When 1L-ZrSSe/1L-WSSe is calculated with r2SCAN+rVV10, the adhesion energy is 15.8 meV Å⁻², the interlayer distance is 3.51 Å and the interfacial dipole shift is 0.112 eV.
We ran r2SCAN+rVV10 with HSE06 band edges on P63mc AlN(10-10) on Fm-3m GeTe(100) and found that its valence band lineup (AlN measured from GeTe) is -3.14 eV and its conduction band lineup (AlN measured from GeTe) is 2.23 eV.
When the (021) surface of Zr3P (Pnma) is calculated with r2SCAN, the E_vac − EF is 3.49 eV.
When the orthorhombic perovskite YScO₃ (001)/B3 BeTe (110) interface is calculated with r2SCAN+rVV10, the interfacial work of separation is 1.83 J/m2, the shortest nearest-neighbour distance across the interface is 1.54 Å and the interface dipole (ID) is -1.27 eV.
We ran r2SCAN+rVV10 on the cubic Li₂S (110)/monoclinic Al₂O₃ (100) interface and found that its interfacial work of separation is 0.653 J/m2, its shortest nearest-neighbour distance across the interface is 2.05 Å and its interface dipole (ID) is 0.0744 eV.
When the cubic ZnTe (111)A/rhombohedral Bi₂Te₂S (0001) interface, coincidence cell 2 is calculated with r2SCAN+rVV10, the interfacial work of separation is 0.351 J/m2, the shortest nearest-neighbour distance across the interface is 3.03 Å and the interface dipole (ID) is 0.364 eV.
We ran r2SCAN+rVV10 with HSE06 band edges on the Mn5Si3-type Ti₅Si₃ (0001)/cubic CdF₂ (111) interface (remark: this method failed a lab check: a barrier's change between two metals on one substrate) and found that its barrier height ΦBn is 0.210 eV and its barrier height ΦBp is 5.01 eV.
We ran r2SCAN+rVV10 with HSE06 band edges on cubic ZnTe (110) grown on rhombohedral RbLuSe₂ (10-14) and found that its valence band lineup (ZnTe measured from RbLuSe₂) is 0.377 eV and its conduction band lineup (ZnTe measured from RbLuSe₂) is -0.244 eV.
When trigonal Ti₇BeB₈C₂ (P-3m1) is calculated with r2SCAN, the mean atomic volume is 9.5 Å3/atom.
When Pnma CaZrO3(100) on C2/c Y2MoO6(010), fit 2 is calculated with r2SCAN+rVV10 with HSE06 band edges, the valence band lineup (CaZrO₃ measured from Y₂MoO₆) is -0.334 eV and the conduction band lineup (CaZrO₃ measured from Y₂MoO₆) is 1.97 eV.
We ran r2SCAN+rVV10 with HSE06 band edges on Pm-3m HoTl(110) on F-43m BeSe(110) (remark: this method failed a lab check: a barrier's change between two metals on one substrate; 4f levels left out) and found that its barrier height ΦBn is 1.49 eV and its barrier height ΦBp is 1.85 eV.
We ran r2SCAN on cubic Zr₂W₃Si (P4₃32) and found that its ΔHf is -0.26 eV atom⁻¹.
We ran r2SCAN+rVV10 on the cubic Xe (111)/trigonal SrMg₂Bi₂ (0001) interface and found that its interfacial work of separation is 0.155 J/m2, its shortest nearest-neighbour distance across the interface is 3.54 Å and its interface dipole (ID) is -0.333 eV.
When the amorphous HfSiO₄–PtSi interface is calculated with r2SCAN (remark: a learned potential made the glass), the metal work function after separation from the dielectric is 4.90 eV and the unrelaxed work of separation is 0.955 J/m2.
When the trigonal La₂O₃ (0001)/hexagonal MoSe₂ (0001) interface is calculated with r2SCAN+rVV10, the interfacial work of separation is 0.354 J/m2, the shortest nearest-neighbour distance across the interface is 3.12 Å and the interface dipole (ID) is -0.0544 eV.
We ran r2SCAN on Ir on Ge(001) and found that its interfacial energy is 0.181 J/m2.
When the ZrSiTe/single-layer MoTe₂ contact is calculated with r2SCAN+rVV10 with HSE06 band edges (remark: this method failed a lab check: a barrier's change between two contacts, against spectra), the barrier height ΦBn is 1.17 eV and the barrier height ΦBp is 0.207 eV.
We ran r2SCAN+rVV10 on the anti-ThCr2Si2-type La₂BiO₂ (101)/cubic BaO (100) interface and found that its shortest nearest-neighbour distance across the interface is 2.33 Å and its interface dipole (ID) is 1.48 eV.
When tetragonal ordered Cd₁.₅Zn₆.₅OS₇ (P-4m2) is calculated with r2SCAN, the ΔHf is -0.99 eV atom⁻¹.
When the cubic ZrC (100)/FeSi-type PdGa (100) interface is calculated with r2SCAN+rVV10, the interfacial work of separation is 2.59 J/m2, the shortest nearest-neighbour distance across the interface is 2.08 Å and the work function difference (ZrC minus PdGa) is -0.335 eV.
We ran r2SCAN+rVV10 on P-4m2 InGaP2(100) [zincblende (110)] on Ama2 Sr2SnS4(010) and found that its interfacial work of separation is 0.777 J/m2, its shortest nearest-neighbour distance across the interface is 2.65 Å and its interface dipole (ID) is 1.76 eV.
When F-43m AlP(110) on R-3 Y6WO12(11-20), fit 4 is calculated with r2SCAN+rVV10, the interfacial work of separation is 0.977 J/m2, the shortest nearest-neighbour distance across the interface is 1.76 Å and the interface dipole (ID) is 2.09 eV.
We ran r2SCAN+rVV10 with HSE06 band edges on 1L-PtSeS/1L-Mo₀.₅W₀.₅Se₂ and found that its conduction band lineup (PtSeS measured from Mo₀.₅W₀.₅Se₂) is -0.830 eV.
We ran r2SCAN+rVV10 with HSE06 band edges on the hexagonal NbN (10-10)/hexagonal AlN (10-10) interface (remark: this method failed a lab check: a barrier's change between two metals on one substrate) and found that its barrier height ΦBn is 3.73 eV and its barrier height ΦBp is 1.91 eV.
We ran r2SCAN+rVV10 with HSE06 band edges on the HfSiS/single-layer MoSi₂N₄ contact (remark: this method failed a lab check: a barrier's change between two contacts, against spectra) and found that its barrier height ΦBn is 1.18 eV and its barrier height ΦBp is 1.20 eV.
We ran r2SCAN+rVV10 with HSE06 band edges on cubic NaCl (100) grown on B1 LiH (100), coincidence cell 2 and found that its valence band lineup (NaCl measured from LiH) is -2.25 eV and its conduction band lineup (NaCl measured from LiH) is 0.476 eV.
When cubic CaS (100) grown on double perovskite Ca₃WO₆ (001) is calculated with r2SCAN+rVV10 with HSE06 band edges, the valence band lineup (CaS measured from Ca₃WO₆) is 2.04 eV and the conduction band lineup (CaS measured from Ca₃WO₆) is 0.814 eV.
When triclinic BiIn₄Sb₃O₁₆ (P-1) is calculated with derived from HSE06 and from an estimate of the branch point (r2SCAN), the shifted charge neutrality level (CNL) relative to the CBM is 1.100 eV.
We ran r2SCAN+rVV10 on the cubic BaF₂ (110)/NaCl-type LiI (110) interface, coincidence cell 3 and found that its interfacial work of separation is 0.548 J/m2, its shortest nearest-neighbour distance across the interface is 1.82 Å and its interface dipole (ID) is -1.54 eV.
When the 3C-Ag (111)/orthorhombic perovskite GdGaO₃ (100) interface is calculated with r2SCAN+rVV10, the shortest nearest-neighbour distance across the interface is 2.30 Å and the interface dipole (ID) is 0.653 eV.
When Zr(0001) on Sr-ended SrHfO3(010) (orthorhombic perovskite structure) is calculated with r2SCAN+rVV10 (remark: this method failed a lab check: a work of adhesion's change between two substrates), the interfacial work of separation is 1.59 J/m2, the metal–substrate work of adhesion Wa (not exceeding 2σ_metal) is 1.59 J/m2 and the wetting angle is 101 degrees.
When the In₀.₆₂₅Al₀.₀₆₂₅Ga₀.₃₁₂₅As/In₀.₁₂₅Al₀.₄₃₇₅Ga₀.₄₃₇₅As heterojunction on InP(001) is calculated with HSE06 with spin–orbit coupling, the conduction band lineup (In₀.₁₂₅Al₀.₄₃₇₅Ga₀.₄₃₇₅As measured from In₀.₆₂₅Al₀.₀₆₂₅Ga₀.₃₁₂₅As) is 0.574 eV, the valence band lineup (In₀.₆₂₅Al₀.₀₆₂₅Ga₀.₃₁₂₅As measured from In₀.₁₂₅Al₀.₄₃₇₅Ga₀.₄₃₇₅As) is 0.0945 eV, the theoretical bandgap of In₀.₆₂₅Al₀.₀₆₂₅Ga₀.₃₁₂₅As is 0.630 eV and the theoretical bandgap of In₀.₁₂₅Al₀.₄₃₇₅Ga₀.₄₃₇₅As is 1.30 eV.